DFT results

According to HSE06, Ba2 H2 Se1 (I4/mmm) (+1.6% uniaxial deformation along [100], cell otherwise fixed) has a calculated bandgap energy of 2.93 eV.

According to HSE06+D3(BJ), C20H12F2N4O4 (C2/c) (ε_biax = +0.5% in the (100) plane) has a calculated bandgap energy of 2.50 eV.

At the N12-SX level, Ca1 Cu2 Ge1 Se4 (I-4) shows a calculated bandgap energy of 1.46 eV.

At the PBEsol level, Ba1 Pd1 S3 (P6_3/mmc) shows a calculated bandgap energy of 0.00 eV.

According to LC-ωPBE, C4H6N2O4 (P-1) (pressurized to 1 GPa) has a calculated bandgap energy of 10.43 eV.

At the HSE06 level, Ba2 Bi1 O6 P1 (Fm-3m) shows a calculated bandgap energy of 3.91 eV.

According to TM, Ca2 Ge3 O8 (C2/m) has a calculated bandgap energy of 3.29 eV.

At the PBEsol level, Cd4 Mg1 S3 Te2 (R3m) (uniaxial [0001] strain of -1.5%) shows a calculated bandgap energy of 0.19 eV.

According to GLLB-SC, Ca1 Pb2 Te3 (P-3m1) has a calculated bandgap energy of 2.04 eV.

At the HSE03 level, NaSrHgBi (F-43m) (-1.5% biaxial strain in the (001) plane) shows a calculated bandgap energy of 0.50 eV.

At the HSE06 level, LuTaO4 (Cmc21) (+1% uniaxial strain along [001]) shows a calculated bandgap energy of 5.05 eV.

According to r²SCAN0, Ge1 O4 Si1 (I4_1md) (ε_biax = +1.5% in the (001) plane) has a calculated bandgap energy of 6.37 eV.

At the r²SCAN0 level, SnGeSTe (Pm) (-1.5% uniaxial strain along [010]) shows a calculated bandgap energy of 1.43 eV.

At the HISS+SOC level, I5 Tl1 Zn2 (C2) (at the lattice parameters of CsZn2I5) shows a calculated bandgap energy of 3.72 eV.

At the PBEsol level, Cd1 H12 O9 Te1 (R3) shows a calculated bandgap energy of 4.22 eV.

According to r²SCAN, Ba1 P2 Ti1 (Cmcm) has a calculated bandgap energy of 0.00 eV.